DFT results

WMo2Se6 (space group P-62m) by DD-r2SCANH with spin-orbit coupling -> offset of the lowest direct gap above the band gap computed with DD-r²SCANH 0.01 eV
SbF3 (space group #148) by DD-r2SCANH with spin-orbit coupling -> offset of the lowest direct gap above the band gap computed with DD-r²SCANH 0.43 eV